First-principles data

Compound & Symmetry & Case & Theory & Remark & Result & expt. \\
\hline
monoclinic Si$_{2}$GeN$_{4}$ & P2$_{1}$/m & - & DFT-PBE & - & calculated minimum vertical band gap 3.605 eV & - \\
rhombohedral manganese(II) oxide (MnO) & R-3m & +2% uniaxial deformation along [11-20] & DFT-PBE & - & m$_{h}$* (harmonic average over directions) 0.752 m0; maximum local spin moment 4.629 Bohr magnetons & unstrained MnO (AF rB1 (rhombohedrally distorted B1), R-3m): ordered moment = 4.45 μB (for Mn) \\
monoclinic ordered Hf$_{0.5}$Zr$_{0.5}$Sn$_{0.5}$Ge$_{0.5}$O$_{4}$ & Pm & -0.5% uniaxial deformation along [001] & DFT-PBEsol & - & CBM effective mass 0.38 m0 & - \\
monoclinic YGaAlN$_{3}$ & Cm & Cm atomic arrangement with 57% mixed pairs & PET-MAD-S 1.6 (machine-learned potential) & - & average volume per atom 12.8 Å3/atom & - \\
tetragonal CdPbO$_{2}$ & P4mm & - & PBE0@PBE & - & calculated electronic band gap 3.13 eV & - \\
orthorhombic AlB$_{3}$N$_{4}$ & Pmm2 & 1.5 GPa & PBE+D3(BJ) & - & unit-cell edge length a 2.636 Å; unit cell dimension b 6.109 Å; unit-cell parameter c 4.708 Å; ρ 2.528 g/cm3; average distance from each atom to its closest neighbor 1.498 Å & - \\
Mo3HfS8 & P-6m2 & - & DFT (LDA) & - & E$_{f}$ -1.24 eV atom⁻¹ & - \\
tetragonal ordered Ba$_{0.5}$Sr$_{0.5}$HfO$_{3}$ & P4/mmm & - & DFT-PBEsol & - & ρ 8.019 g/cm3; average distance from each atom to its closest neighbor 2.224 Å; unit-cell edge length a 4.125 Å; unit-cell parameter c 8.249 Å; mean Sr-site bond distance (CN = 12) 2.891 Å & - \\
polar orthorhombic zirconium dioxide & - & - & DFT (LDA) & doubtful: it includes the strain energy of another functional's geometry & energy relative to the fluorite phase -22.97 meV/atom & - \\
SiGe & P63/mmc & - & optB88-vdW & - & density of states within about 0.2 eV of the Fermi energy 0.367 states/eV per atom; average Fermi velocity 11.15 10⁵ m/s & - \\
orthorhombic RuNbO$_{4}$ & Cmmm & +2.4% (100) biaxial strain, out-of-plane dimension fixed & revPBE & - & density of states within about 0.2 eV of the Fermi energy 0.634 states/eV per atom; spin polarization ratio near the Fermi energy -19.78 %; maximum local spin moment 0.280 Bohr magnetons & - \\
rhombohedral ordered In$_{0.4}$Ga$_{0.6}$P & R3m & - & DFT-r2SCAN & - & E$_{f}$ -0.42 eV atom⁻¹ & - \\
tetragonal ordered Ga$_{1.5}$Al$_{0.5}$NAs & P-4m2 & - & DFT-r2SCAN & doubtful: it includes the strain energy of another functional's geometry & E$_{f}$ -0.51 eV atom⁻¹ & - \\
Ba2SnGeSe4 & - & sheet, on the lattice of Ba2SnGeS4 & vdW-DF-cx & doubtful & electron affinity χ 2.34 eV & - \\
hexagonal Zr$_{6}$MnTe$_{2}$ & P-62m & +3% (10-10) biaxial strain, out-of-plane dimension fixed & DFT-PBE & - & density of states within about 0.2 eV of the Fermi energy 0.819 states/eV per atom; spin polarization ratio near the Fermi energy -11.63 %; maximum local spin moment 1.790 Bohr magnetons; E$_{strain}$ 26.48 meV/atom; mean in-plane normal stress in the tension-positive convention 6.142 GPa & - \\
trigonal SnPtS$_{4}$ & P-3m1 & +1.5% (0001) biaxial strain & PBE+D3(BJ) & - & unit-cell edge length a 3.670 Å; unit-cell parameter c 10.38 Å; ρ 6.063 g/cm3; average distance from each atom to its closest neighbor 2.499 Å; shortest Sn–X distance (X in the first shell) 2.581 Å; largest Sn–ligand distance in the first coordination shell 2.581 Å & - \\